amorphous In-Ga-Zn oxide (In:Ga:Zn = 2:3:1), O atom (bonded to 1 In and 2 Ga; 3.01 Å from the defect) at interstitial H (charge -1; as a hydroxyl; nearest metals Ga at 2.1 Å, Ga at 2.3 Å, In at 2.4 Å, Zn at 2.7 Å and Zn at 3.2 Å) by HSE06 on r2SCAN geometries (remark: such values missed their lab check; a learned potential made the glass; the structure isn't a minimum in HSE06; metals trap two of the electrons, and in HSE06 such forms are almost never as stable as charge +1) => ¹⁷O quadrupole coupling constant (C_Q) 6.17 MHz
Ar at the coincidence-type interphase boundary between (111)-oriented Cu and (0001)-oriented, Ta-terminated trigonal Ta2N, A = 0.72 nm² per solute, coincidence lattice of 13:9 surface meshes, azimuthal rotation 13.9°, Ta2N strained by -1.2% and -1.2% by r2SCAN (remark: not checked against measurements; an idealized interface, with no sites tried inside the Ta2N) => energy change on moving the solute from a substitutional site in bulk Cu to the most stable segregation site -0.34 eV